Calculated properties

Compound & Symmetry & System & Theory & Remark & Result & observed \\
\hline
SrRh2Sn2 & I4/mmm & (101) surface, 8.2 Å film & MS-PBEl & - & electron work function 3.9 eV & - \\
ZrCoNiZn & F-43m & neutral Zr vacancy, 32-atom cell & PBEsol+DMFT & - & largest long-lived d-shell local moment in the paramagnetic state 0.382 μ_B; largest instantaneous d-shell magnetic moment 1.468 μ_B & - \\
YHfZn₂ & P4/mmm, no. 123 & - & DFT-r2SCAN & - & density of states within about 0.4 eV of the Fermi energy 0.621 states/eV per atom & - \\
TiPtAg & P2/m, no. 10 & - & DFT-PBEsol & - & avg. distance from Ti to its 12 NNs 2.833 Å & - \\
Fe₃Ir & Pmmn, no. 59 & - & DFT (LDA) & - & total magnetic moment per atom 0.0 μ_B/atom & - \\
ZrNi2Si2 & I4/mmm & Ti substituting for Zr, 1 in 5 & AM05 & - & density of states within about 0.4 eV of the Fermi energy 0.634 states/eV per atom & - \\
KZnP(11-20) slab & P6₃/mmc, no. 194 & 4.0 Å film & DFT-PBEsol & - & EA 1.7 eV & - \\
Ru2Cu7PtAl4 & Amm2 & - & DFT-r2SCAN & - & density of states within about 0.4 eV of the Fermi energy 0.618 states/eV per atom; ΔE_mix vs. I4mm RuCu₄Al₂ and I4mm RuPt₄Al₂ -54.98 meV/atom & - \\
InAl₃PAs₃ & P3m1, no. 156 & - & DFT-HSE06 & - & calculated maximum gap around the Fermi energy 1.775 eV; calculated highest occupied to lowest unoccupied eigenvalue gap 1.775 eV & - \\
Cs₂BaI₄(010) slab & C2/m, no. 12 & 12.7 Å film & DFT-r2SCAN & - & valence band maximum below the vacuum level 5.6 eV & - \\
Ti₃In₂(0001) slab & R-3m, no. 166 & 9.8 Å film & DFT-PBEsol & - & total magnetic moment per atom 0.0 μ_B/atom & - \\
ZrV2SnSe8 & C2 & sheet, 1 layer & vdW-DF-cx & doubtful: it includes the strain energy of another functional's geometry & formation energy -0.7 eV/atom & - \\
Sc₂AgGa₂ & P4/mbm, no. 127 & neutral point defect Vac_Ga, 30-atom cell & DFT-HSE06 & - & density of states within about 0.4 eV of the Fermi energy 0.488 states/eV per atom & - \\
Hf3ScZn2Al6 & R3m & - & DFT-r2SCAN & - & atomic volume 17 Å^3/atom & - \\
cadmium oxide(110) slab & I4/m, no. 87 & 12.8 Å film & MACE-MPA-0 (machine-learned potential) & - & E_surf 0.4 J m⁻² & CdO (Fm-3m): mean surface energy 0.5 J/m² (rough surface enthalpy from heat of dissolution of powder, heat of solution calorimetry) \\
YSc₂Pd₄In & R-3m, no. 166 & neutral point defect Y_In, 32-atom cell & DFT-r2SCAN & - & density of states within about 0.4 eV of the Fermi energy 0.572 states/eV per atom & - \\